Computed values

monoclinic Ca2CuP2 in C2/m was studied in HSE06 hybrid DFT, where its computed bandgap equals 0.1 eV.

tetragonal Zr5Ge2As in I4/mcm was studied in r2SCAN meta-GGA, where its average Bader charge of Zr equals 1.04 e, its average Bader charge of Ge equals -1.66 e and its average Bader charge of As equals -1.85 e.

cubic Mg2RhIr in Fm-3m was studied in r2SCAN meta-GGA, where its average Bader charge of Mg equals 1.60 e, its average Bader charge of Rh equals -1.25 e and its average Bader charge of Ir equals -1.95 e.

FeCuAl2 in P4/mmm was studied in r2SCAN meta-GGA, where its imaginary dielectric function ε2 (interband only) at 3 eV equals 18 and its imaginary dielectric function ε2 (interband only) at 5 eV equals 9.8.

hexagonal Sn in P63/mmc was studied in r2SCAN meta-GGA, where its volume-normalised absorption cross-section of a small spherical particle in water over 400–700 nm equals 3.5 μm²/μm³ and its volume-normalised absorption cross-section of a small spherical particle in water over 700–1350 nm equals 1.0 μm²/μm³.

Within r2SCAN meta-GGA, orthorhombic SrMgAuZn2 in Imm2 is found to have a DOS at EF of 0.51 per eV per atom.

Within r2SCAN meta-GGA, monoclinic Rh5IrB4 in C2/m is found to have a computed electronic band gap Eg with SOC included of 0.00 eV.

triclinic CsNiTc2O8 in P-1 was studied in HSE06 hybrid DFT, where its computed bandgap equals 0.0 eV.